Compound, Symmetry, Theory, Remark, Result
trigonal Na2ThBr6, "P-31m, trigonal", SCAN, -, direction-averaged hole mass m_h (harmonic mean) 1.349 m_e
tetragonal K2ZnSnTe4, "I-42m, tetragonal", r2SCAN, -, direction-averaged hole mass m_h (harmonic mean) 0.627 m_e; maximum phonon frequency at Γ (simulation cell) 200.9 cm⁻¹
tetragonal K2HgSiS4, "I-42m, tetragonal", r2SCAN, -, direction-averaged hole mass m_h (harmonic mean) 1.544 m_e
triclinic NaAgHgSiSeTe3, "P1, triclinic", r2SCAN, -, direction-averaged hole mass m_h (harmonic mean) 0.796 m_e; arithmetic mean of the Voigt and Reuss shear moduli 8.29 GPa; E_VRH 22.28 GPa; maximum phonon frequency at Γ (simulation cell) 410.2 cm⁻¹; Poisson's ratio from the Hill-averaged bulk and shear moduli 0.343; longitudinal sound velocity v_l (polycrystalline) 2.520 km s⁻¹
tetragonal AgAu2PS4, "I-42m, tetragonal", rMGGAC, doubtful, direction-averaged hole mass m_h (harmonic mean) 1.359 m_e
trigonal BaMg2P2O8, "P-3, trigonal", r2SCAN+D4, doubtful, direction-averaged hole mass m_h (harmonic mean) 9.198 m_e
rhombohedral Ga7P2As3Sb2, "R3m, rhombohedral", TASK, -, direction-averaged hole mass m_h (harmonic mean) 0.170 m_e
tetragonal BeZn3S4, "I-42m, tetragonal", PBEsol, -, direction-averaged hole mass m_h (harmonic mean) 0.419 m_e; arithmetic mean of the Voigt and Reuss shear moduli 40.44 GPa; E_VRH 104.4 GPa; single-crystal elastic constant C11 118.0 GPa; single-crystal elastic constant C12 65.89 GPa